Calculated properties

- Hg2Zn2S3Te (P3m1), (11-20) surface, 4.0 Å film: HSE (remark: doubtful: it includes the strain energy of another functional's geometry) surface energy 0.07 J/m2
- PdAgF6 (P-1, no. 2), O dopant on a F site (O_F) (site 1 of 6), on 1 of 36 sublattice sites: HISS (remark: doubtful: the average over energy may be far from the value at the Fermi level itself, and can even change the other way) density of states within about 0.4 eV of the Fermi level 0.282 states/eV per atom
- Hf4ZnN3 (P63/mmc, no. 194), Cd dopant on a Zn site (Cd_Zn), on 1 of 6 sublattice sites: GGA-PBEsol density of states within about 0.4 eV of the Fermi level 0.347 states/eV per atom
- Hf3ZrS7Se (P3m1), neutral S vacancy (site 3 of 7), 36-atom cell: DD-RSH-CAM (remark: doubtful) calculated widest gap near the Fermi level 0.936 eV, net spin moment of the cell 0.500 μB, largest spin moment on one atom 0.097 μB
- Zr2TiS3Se3 (R3, no. 146): rev-vdW-DF2 median energy of the optical transitions 1.801 eV
- FeCoPd2 (100) surface (I4/mmm, no. 139), 7.5 Å thick film: PET-OMat-S (machine-learned potential) surface energy 1.82 J/m2
- stannite-type Cu2ZnGeTe4, Cr dopant on a Zn site (Cr_Zn), on 1 of 4 sublattice sites: vdW-DF2 (remark: doubtful: it includes the strain energy of another functional's geometry) substitution energy 1.14 eV
- Hf3TiZr8N4 (C2/m, no. 12): optB88-vdW (remark: doubtful: it includes the strain energy of another functional's geometry) energy of mixing from HfZr2N and TiZr2N in the Immm structure 7.431 meV/atom
- Ca2GeO4 (Fddd, no. 70): rev-vdW-DF2 calculated widest gap near the Fermi level 3.662 eV, calculated gap between filled and empty levels 3.662 eV
- Ba4Sr5Ir (I4/mmm, no. 139): r²SCAN density of states within about 0.4 eV of the Fermi level 1.075 states/eV per atom
- SrMgZn2Si2 (11-20) surface (P-3m1, no. 164), 8.4 Å thick film: GGA-PBEsol density of states within about 0.2 eV of the Fermi level 0.151 states/eV per atom
- Al3B3N3Sb2P (P31m, no. 157): GGA-PBEsol calculated band gap 0.00 eV
- MoIr3 (P63/mmc): r2SCAN+SOC density of states within about 0.2 eV of the Fermi level 0.587 states/eV per atom
- Tl2Cu2ZrS4 (C2/m, no. 12), neutral S vacancy (V_S) (3-fold site), supercell size: 27 atoms: r²SCAN (remark: doubtful: the result may have an error that comes from the set-up or the analysis) mean outward shift of the defect site's first shell of neighbours -0.510 Å
- PtCu2Al (I-4m2, no. 119): EAM (force field) bulk modulus 128 GPa
- orthorhombic Bi2SiO5 (Cmc21, no. 36): SCAN (remark: doubtful: it includes the strain energy of another functional's geometry) formation energy -1.94 eV/atom